Calculated properties

Q: What does PET-OMAD-S (machine-learned potential) give for Hf3CN in R3m?
A: The lowest optical phonon at the zone centre (negative if imaginary) is 86.70 cm⁻¹.

Q: What does PBEsol give for Ge5Si in P3m1?
A: The lowest optical phonon at the zone centre (negative if imaginary) is 54.90 cm⁻¹.

Q: What does PBEsol give for Pb2SeTe in R-3m (+2% (0001) biaxial strain)?
A: The lowest optical phonon at the zone centre (negative if imaginary) is 29.91 cm⁻¹.

Task: estimate the PBE result for SiGe in P3m1.
Answer: lowest optical phonon at the zone centre (negative if imaginary) 64.73 cm⁻¹

Task: estimate the PBEsol result for stishovite (silicon dioxide) (+3% strain along [100], no Poisson relaxation).
Answer: lowest optical phonon at the zone centre (negative if imaginary) 228.2 cm⁻¹ and mean electronic relative permittivity 3.503
When unstrained SiO2 (amorphous) is measured, the electronic permittivity is 2.13 (293 K, square of refractive index).

Q: What does PET-OMat-S (machine-learned potential) give for kappa-carbide AlFe3C?
A: The lowest optical phonon at the zone centre (negative if imaginary) is 177.3 cm⁻¹.

Task: estimate the PET-OMAD-S+D3(BJ) (machine-learned potential) result for indium(III) nitride in F-43m (-4.5% (001) biaxial strain).
Answer: lowest optical phonon at the zone centre (negative if imaginary) 470.9 cm⁻¹

Task: estimate the GFN1-xTB (tight binding) result for Ge3C in P63mc.
Answer: lowest optical phonon at the zone centre (negative if imaginary) 44.78 cm⁻¹

Q: What does PBEsol give for a 2D form of tungsten telluride?
A: The lowest optical phonon at the zone centre (negative if imaginary) is 122.2 cm⁻¹.

Task: estimate the LDA result for rutile zinc difluoride.
Answer: lowest optical phonon at the zone centre (negative if imaginary) -46.05 cm⁻¹

Task: estimate the PET-MAD-S 1.6 (machine-learned potential) result for C in R-3.
Answer: lowest optical phonon at the zone centre (negative if imaginary) 760.0 cm⁻¹

Task: estimate the PBEsol result for a 2D form of HZO (-1% in-plane uniaxial strain perpendicular to the shortest lattice vector).
Answer: lowest optical phonon at the zone centre (negative if imaginary) 59.37 cm⁻¹

Q: What does PET-OMat-S (machine-learned potential) give for SnHf3C2 in P-3m1?
A: The lowest optical phonon at the zone centre (negative if imaginary) is -152.1 cm⁻¹.

Q: What does CHGNet 0.3.0 (machine-learned potential) give for SnGeSTe in R3m ((0001) biaxial strain, ε_∥ = -3.6%, ε_⊥ = 0)?
A: The lowest optical phonon at the zone centre (negative if imaginary) is -78.12 cm⁻¹.

Task: estimate the PBEsol result for Hf2SrBaO6 in P4/mmm (lattice parameters set to BaSrTi2O6 values).
Answer: lowest optical phonon at the zone centre (negative if imaginary) -164.0 cm⁻¹, mean electronic relative permittivity 4.647, long-wavelength refractive index (mean over directions) 2.156 and birefringence (extraordinary less ordinary index) 0.001

Task: estimate the PET-OMAD-S (machine-learned potential) result for Al2In4P3Sb2As in Cm.
Answer: lowest optical phonon at the zone centre (negative if imaginary) 32.79 cm⁻¹

Q: What does PET-OMAD-S (machine-learned potential) give for hafnium titanate in I-4m2?
A: The lowest optical phonon at the zone centre (negative if imaginary) is -90.35 cm⁻¹.

Task: estimate the PBE result for vanadium dioxide in P4_2/mnm (lattice parameters set to SnO2 values).
Answer: lowest optical phonon at the zone centre (negative if imaginary) -381.1 cm⁻¹

Task: estimate the PET-OMat-S (machine-learned potential) result for MnSe in P63/mmc (+1% uniaxial strain along [0001], other dimensions held).
Answer: lowest optical phonon at the zone centre (negative if imaginary) 124.2 cm⁻¹

Task: estimate the r2SCAN result for MnP-type NiSi in Pnma.
Answer: lowest optical phonon at the zone centre (negative if imaginary) 158.9 cm⁻¹

Task: estimate the PET-OMAD-S+D3(BJ) (machine-learned potential) result for θ-Al2O3 in C2/m (+3% biaxial strain in the (001) plane).
Answer: lowest optical phonon at the zone centre (negative if imaginary) 181.9 cm⁻¹

Task: estimate the PET-OMAD-S (machine-learned potential) result for rutile-type iridium dioxide (-1% strain applied along the [001] axis).
Answer: lowest optical phonon at the zone centre (negative if imaginary) 163.6 cm⁻¹

Task: estimate the r2SCAN result for lithia in Fm-3m ((110) biaxial strain, ε_∥ = +3.6%, ε_⊥ = 0) (remark: doubtful).
Answer: lowest optical phonon at the zone centre (negative if imaginary) 369.7 cm⁻¹

Q: What does PBE give for CsH2SbO4 in P21?
A: The lowest optical phonon at the zone centre (negative if imaginary) is 33.04 cm⁻¹, the mean electronic relative permittivity is 2.649 and the long-wavelength refractive index (mean over directions) is 1.628.